Calculated properties

The etch step (*O)3Si(OH) + HCl(g) → (*O)2SiCl(OH) + *OH (HCl breaking the Si-O back bond) on hydroxylated α-quartz SiO2(10-10) with 7.6 vicinal silanols nm⁻² (cell area 1.31 nm²) was studied in HSE06-D3(BJ)//r²SCAN+rVV10, where its computed band gap of the thin slab before the reaction step, including surface states equals 7.54 eV, its slab valence band maximum (VBM) including surface states, relative to vacuum, before reaction equals -9.41 eV, its E_LUMO − E_vac of the slab before reaction equals -1.87 eV, its computed E_gap (thin slab, incl. surface states, TS) equals 6.19 eV and its computed E_g of the thin slab with adsorbed products, surface states included equals 7.02 eV.

Within r²SCAN+rVV10//rev-vdW-DF2, the reaction Ru(cymene)(chd)* + O* → Ru(cyclo[C(CH(CH2)(CH3))CHCHC(CH3)CHCH])(chd)* + OH* on Ru(10-15) precovered with 5.9 O per nm² (1.69 nm² cell, chd: 1,3-cyclohexadiene, cymene: p-cymene) (remark: the same calculation in rev-vdW-DF2 missed its lab check on clean surfaces' barriers; the layer rearranges into a higher form than its reference, and a lower one may exist; an adsorbate's ring lies on the surface, and has nearly left its metal; an adsorbed state may be short-lived; it may split as it lands; the barrier may be far too high, as the path may not begin at the reactant's lowest pose; the search may have missed a lower arrangement of the layer) is found to have an E_TS − E_IS, with the reactants adsorbed separately as the initial state of 1.67 eV.

the transition state in the aqueous oxidation of the Ge-Ge bond of GeH3-GeH3 (a cluster model of germanium) by H2O2 with HF (3 further explicit waters, etchant at 1 mol/L, its parts already together, one-step oxidation; at this point: 2 Ge-O bonds form, Ge-Ge breaks, O-O breaks and H transfer) was studied in B3LYP-D4/C-PCM, where its Ge–Ge_LG distance (LG: leaving group) equals 2.615 Å, its absolute value of the imaginary frequency equals 713 cm^-1, its Ge-O distance (forming bond) equals 2.390 Å and its angle between the incoming and leaving groups at the reaction center equals 57 degrees.

Within ωB97X-D3(BJ), the gas-phase protolysis WH2(CH3)4 + H2 → WH3(CH3)3 + CH4 is found to have an entropy of the singlet transition state relative to the separated reactants at 298 K and 1 bar of -135.1 J/(mol K) and a change in zero-point energy on going from the free reactants to the singlet transition state of 19.8 kJ mol⁻¹.

Within TASK, an O dangling bond (backed by one Ge) near the interface of GeO2 on Ge(111) (5.3 Å into the amorphous GeO2 from interface 2) (remark: one site in one model; one charge is only metastable; the same calculation in HSE06 missed its lab check) is found to have an E_t − E_v (0/-1), Ge of -0.61 eV.

Within DFT (LDA), In-doped monoclinic HfO2 (P21/c) with In on 6.25% of cation sites and charge-compensating vacancies on 1.56% of O sites (epitaxially strained to the (001) plane of the polar phase at +2% biaxial strain, in its own lowest-energy orientation, single Hf30In2O63 SQS) (remark: not checked against measurements) is found to have a relative energy with respect to the ferroelectric Pca2_1 film of -79.5 meV per formula unit.

A rhenium substitutional on titanium in rutile TiO2 in P4_2/mnm (spin state with total moment 2 μB for defect charge +1 and 3 μB for defect charge 0, metastable form of the defect at charge +1) was studied in HISS (remark: the carrier changes its orbital on the way; depends on the cell's size; such barriers missed their lab check, and real ones can be far lower), where its classical electron capture barrier at charge +1 from the configuration coordinate diagram equals 0.08 eV and its activation barrier for capture of an electron at charge +1, Marcus model equals 0.07 eV.

Rh solute in TiAl3 in I4/mmm (rich limits from the elemental reference phases or the onset of spontaneous vacancy formation, neglecting secondary compound phases) was studied in RPBE on r²SCAN geometries (remark: the same calculation in r2SCAN missed its lab check; this route is in doubt), where its activation energy for Al-vacancy-mediated diffusion at equilibrium under Ti-rich conditions, referenced to the most stable site equals 2.61 eV and its Al-rich equilibrium activation enthalpy of diffusion via V_Al, with its most stable site as the zero of energy equals 4.56 eV.

A Co atom (bonded to 4 C, and to Ir of the surface) of intact adsorbed dicobalt hexacarbonyl tert-butylacetylene on clean Ir(111) (adsorbed at an areal density of 0.63/nm²) was studied in r²SCAN on r²SCAN+rVV10 geometries (remark: partly dissociated, with a bond stretched by over 18%; at best metastable, as a reacted form is lower), where its Co Bader charge (ground state) equals 0.56 e, its final-state partial charge on Co from Bader analysis, including the charge of the core hole equals 0.40 e and its change in adsorbate Bader electron population from the ground state to the core-hole state (overestimates electron transfer) equals 0.96.

interstitial O in amorphous In-Zn oxide (In:Zn = 1:3) (charge -1, with O bonded to Zn at 1.99 Å, Zn at 2.07 Å, In at 2.32 Å) was studied in DFT-r2SCAN (remark: a learned potential made the glass), where its atoms-in-molecules (AIM) charge on that oxygen atom equals -0.97 e.

The reaction O-ZrCl3* + H2O → O-ZrCl2(OH)* + HCl (co-reactant's ligand exchange; following O-H* + ZrCl4 → O-ZrCl3* + HCl; the grafted Zr is bonded to one O and two OH of the surface) on hydroxylated α-Al2O3(0001), with 15.3 bridging OH per nm² (1.37 nm² cell) was studied in r²SCAN+rVV10, where its zero-point energy correction to the activation barrier from the adsorbed state equals -0.14 eV, its zero-point energy correction to the transition-state energy relative to the separated reactants equals -0.05 eV, its ZPE correction to E_ads (before reaction) equals 0.09 eV and its ΔZPE (separated reactants → separated products) equals -0.08 eV.

Within harmonic transition-state theory on RPBE//rev-vdW-DF2, the reaction Si2H6* → SiH3SiH2* + H* on Ni/Si-terminated NiSi(010) (axes b < a < c) (remark: further bonds break past the saddle) is found to have a lg(k_rev/s⁻¹) at 300 °C, site-normalised, unit coverages of 6.2 and a log10 of the reactive sticking probability at 300 °C of -1.8.

Sn-O bond breaking by H3PO4(aq) in SnO2 modeled as a Sn(OH)2F-OSn(OH)3 cluster (3 additional explicit water molecules, 1 M etchant, pathway in which the metal first binds the incoming group) was studied in ωB97M-V/C-PCM//B3LYP-D4 (remark: this method missed its lab check; includes the metal's uptake of water; the metal may hold too few waters; forms with a further bridge, which can be much lower, were left out), where its Gibbs free energy of the reactant complex relative to the separated reactants at 25 °C equals -95.6 kJ mol⁻¹, its free energy of TS1 (Sn–O formation with H transfer) relative to the isolated reactants at 25 °C equals -107.0 kJ mol⁻¹, its ΔG of the intermediate vs. separated reactants (bond intact, new ligand other than H2O on the metal, 25 °C) equals -146.5 kJ mol⁻¹ and its relative Gibbs energy of the post-reaction complex (25 °C, separated reactants as zero) equals -112.3 kJ mol⁻¹.

An O atom (bonded to 1 In, 1 Ga and 2 Zn; 3.19 Å from the defect) at interstitial H (charge +1; as a hydroxyl; nearest metals Zn at 2.4 Å, Zn at 2.5 Å, Zn at 2.5 Å, Zn at 2.7 Å and In at 3.2 Å) in amorphous In-Ga-Zn oxide (In:Ga:Zn = 1:1:4) was studied in DFT-r2SCAN (remark: not checked against measurements; a learned potential made the glass; without the cell's charged background, about 0.2 eV higher per unit of positive charge; with the core hole its sign may differ), where its O 1s binding energy shift without final-state effects, relative to the O average in the defect-free film equals 0.33 eV and its initial-state O 1s core-level binding energy shift relative to the same atom in the defect-free structure equals 0.13 eV.

Mo(HCl)(NH2)Cl4 on Mo/N-terminated β-Mo2N(001) was studied in optB88-vdW//rev-vdW-DF2 (remark: the same calculation in rev-vdW-DF2 missed its lab check; some starts fell apart, so it may be short-lived), where its formation energy relative to Mo(s), HCl(g), NH3(g) and H2(g) equals -5.76 eV.

a 4-atom Mg cluster on bare TaC(100) (lowest flat-lying form) was studied in r²SCAN+rVV10, where its shortest Mg-Mg distance in the cluster equals 3.06 Å, its minimum distance to surface C atoms equals 2.19 Å, its net spin magnetisation of the cluster by Hirshfeld partitioning equals 0.0 μB and its energy to detach the cluster from the support with its shape held frozen (positive if bound) equals 7.10 eV.